Hf₄NiCu (P4/mmm) by PBEsol -> lowest zone-center optical phonon frequency (negative if imaginary) 54.17 1/cm
NaAgYInI₆ (R3), (0001) biaxial strain, ε = -1% by PBEsol -> lowest zone-center optical phonon frequency (negative if imaginary) 25.59 1/cm